1. ScFeSi (P4/nmm), (100) surface, 11.7 Å film: DFT-r2SCAN (remark: doubtful) workfunction 4.03 eV
2. NiAs-type NbS, N atom occupying a S lattice site, 1 out of 18: DFT-r2SCAN density of electronic states g(E) within roughly 0.4 eV on either side of the Fermi level 0.604 states/eV per atom